compound & symmetry & system & theory & remark & result & experimental value \\
\hline
trigonal Si$_{2}$CGe (11-20) & P3m1, #156 & 5.1 Å film & PBEsol & - & WF 5.00 eV & - \\
NaLiN2O6 & R-3 & - & MACE-MPA-0+D3(BJ) (machine-learned potential) & - & bulk modulus B 39 GPa & - \\
trigonal NbTaN & P3m1, #156 & - & PBE & - & DOS within ~0.4 eV of E$_{F}$ 0.430 states/eV per atom & - \\
beta-Ga2O3 & C2/m & (001) surface, 11.4 Å film & MACE-MPA-0+D3(BJ) (machine-learned potential) & - & surface energy σ 1.23 J/m^2 & - \\
orthorhombic NbTa$_{2}$N$_{3}$ & Amm2, #38 & O-for-N substitution ($\mathrm{O_{N}}$) (next to 4 Nb and 2 Ta), 1 in 15 & MACE-MPA-0 (machine-learned potential) & - & substitutional energy -0.47 eV & - \\
cubic ordered Cs$_{0.25}$Rb$_{0.75}$H & Pm-3m, #221 & - & r2SCAN & - & volume 28.6 Å3/atom & - \\
tetragonal Co$_{3}$Fe$_{2}$ & I4/mmm, #139 & - & PBEsol & - & computed bandgap energy 0.00 eV & - \\
wurtzite AlP & P63mc & - & revPBE & - & C$_{44}$ 37.74 GPa & - \\
rhombohedral Sb$_{2}$Se$_{3}$ & - & sheet, 2 layers & LDA & - & computed bandgap energy 0.22 eV & bulk Sb2Se3 (orthorhombic, Pnma): band gap 1.2 eV (0 K, approximate) \\
SnGe4Si & C2 & neutral Li interstitial, 24-atom cell, from the pure elements & PET-OMAD-S (machine-learned potential) & - & defect formation energy -0.22 eV & - \\
rhombohedral ordered Li$_{0.5}$Na$_{0.5}$Cl$_{0.5}$Br$_{0.5}$ & R3m, #160 & Te-for-Br substitution ($\mathrm{Te_{Br}}$), under -1.5% of biaxial strain in the (0001) plane, 1 in 7 & PBE & - & total magnetic moment per cell 1 μ_B; maximum local spin moment 0.403 μ_B & - \\
CoPdSi2 & P21 & (001) surface, 4.6 Å film & PBEsol & - & WF 4.79 eV & - \\
Nb2HfO6 & P42/mnm & neutral Nb vacancy, 36-atom cell, from the pure elements & r2SCAN & - & defect formation energy 2.25 eV & - \\
rhombohedral NiCoSi$_{4}$ (11-20) & R-3m, #166 & 5.7 Å film & r2SCAN & doubtful & DOS within ~0.2 eV of E$_{F}$ 0.520 states/eV per atom & - \\
trigonal NbTaC & P3m1, #156 & Hf-for-Nb substitution ($\mathrm{Hf_{Nb}}$), 25% Hf & r2SCAN & - & DOS within ~0.4 eV of E$_{F}$ 0.347 states/eV per atom & - \\
dhcp Pd (0001) & P6$_{3}$/mmc, #194 & 11.3 Å film & PBEsol & - & mean distance to the closest neighbouring atom 2.737 Å; film thickness t from the outermost nuclear positions 9.010 Å; separation of the closest pair of atoms 2.737 Å & - \\